Compound; System; Theory; Remark; Result
HCOOH* → CHOH* + O* step on an Ru(0001) slab with 3.1 Me-amd per nm² already adsorbed; 1.59 nm² cell, Me-amd: N,N'-dimethylacetamidinate; RPBE//rev-vdW-DF2; -; transition-state energy referenced to the vapor-phase reactant 1.86 eV
H-abstraction step Mo((CH3)3CN)2(N(CH3)2)2* → Mo(CH3C(CH2)(CH3)N)((CH3)3CN)(N(CH3)2)2* + H* on Mo(321) with a NH precoverage of 9.0 per nm²; slab area 1.67 × 10⁻¹⁴ cm² per cell; rev-vdW-DF2; "this method missed its lab check on clean surfaces' barriers; the barrier may be far too high, as the path may not begin at the reactant's lowest pose; the search may have missed a lower arrangement of the layer; any barrier to entering the layer is left out"; transition-state energy referenced to the vapor-phase reactant 0.15 eV
the reaction Ir(CH2CHCH2)3* → Ir(CH2CHCH2)2* + CH2CHCH2* on Ir(111) precovered with 1.9 CH2CHCH2 per nm²; 1.61 nm² cell; RPBE//rev-vdW-DF2; any barrier to entering the layer is left out; transition-state energy referenced to the vapor-phase reactant 1.43 eV
reaction Rh(EtCp)(chd)* → Rh(EtCp)* + chd* on Rh(211) precovered with 11.2 H per nm²; 1.78 nm² cell, chd: 1,3-cyclohexadiene; rev-vdW-DF2; this method missed its lab check on clean surfaces' barriers; "transition-state energy referenced to the vapor-phase reactant -2.76 eV; ΔΔE_TS (covered − clean, each vs. gas phase) 0.73 eV"